Calculations on an ultrathin sheet of SnPtS4 with DFT-PBEsol yield an ionization potential of 6.1 eV.

Calculations on a sheet of HfTiS4 (+2% biaxial strain in its plane) with revTPSS yield an ionization potential of 6.3 eV.

With DFT-PBEsol, we obtain for an ultrathin sheet of Al6Se5S an ionization potential of 5.9 eV.

Calculations on an ultrathin sheet of SnGeS4 with DFT-PBE yield an ionization potential of 6.6 eV.

Calculations on a sheet of CdNi2Cl6 (on the lattice of MnNi2Cl6) with vdW-DF2 yield an ionization potential of 7.3 eV.

Calculations on an ultrathin sheet of germanium monoselenide (using the GeS cell parameters) with DFT-PBE yield an ionization potential of 4.2 eV.

Calculations on an ultrathin sheet of Sn2S3Se (εxx = +6%, other strain components zero, x ∥ shortest lattice vector) with DFT-PBEsol yield an ionization potential of 6.6 eV.

With DFT-PBE, we obtain for an ultrathin sheet of germanium(II) sulfide (biaxial strain ε∥ = -3%) an ionization potential of 4.7 eV.

With HSE06@PBE, we obtain for an ultrathin sheet of SbNbC2 (uniaxially strained in-plane by +1.2%, normal to a shortest lattice vector) (remark: doubtful) an ionization potential of 6.1 eV.

With DFT-PBE, we obtain for an ultrathin sheet of bismuth telluride chloride (uniaxial Δa/a0 = +1.6%, with a the shortest lattice vector) (remark: doubtful) an ionization potential of 5.8 eV.

Calculations on an ultrathin sheet of MoSTe (uniaxial Δa/a0 = +1%, with a the shortest lattice vector) with DFT-r2SCAN (remark: doubtful) yield an ionization potential of 6.0 eV.

Calculations on an ultrathin sheet of arsenic(III) telluride with PBE+D3(BJ) yield an ionization potential of 4.7 eV.

Calculations on an ultrathin sheet of chromium trichloride with PW91 yield an ionization potential of 6.8 eV.

With PBE+D4, we obtain for an ultrathin sheet of antimony tritelluride (biaxial strain ε∥ = +2%) an ionization potential of 5.0 eV.

With DFT (LDA), we obtain for an ultrathin sheet of WMoS4 (biaxial strain ε∥ = +4%) an ionization potential of 5.9 eV.

With DFT-HSE06, we obtain for an ultrathin sheet of cadmium(II) bromide (biaxial strain ε∥ = -0.75%) an ionization potential of 8.0 eV.

Calculations on an ultrathin sheet of HfSnS4 with DFT-r2SCAN yield an ionization potential of 6.8 eV.

With r2SCAN+rVV10, we obtain for a sheet of Hf2N2IBr (remark: doubtful) an ionization potential of 5.6 eV.

Calculations on a sheet of PbI2 with TPSS yield an ionization potential of 6.5 eV.

With LAK, we obtain for an ultrathin sheet of HfZrTiSe6 (biaxial strain ε∥ = +1.5%) an ionization potential of 6.1 eV.

With DFT-PBEsol, we obtain for an ultrathin sheet of WRe2S3Se3 (remark: doubtful) an ionization potential of 4.5 eV.

Calculations on a sheet of MoS3 with LAK yield an ionization potential of 6.9 eV.

Calculations on an ultrathin sheet of tungsten telluride with DFT-PBEsol yield an ionization potential of 4.8 eV.

Calculations on an ultrathin sheet of lead monoxide with DFT-HSE06 yield an ionization potential of 5.4 eV.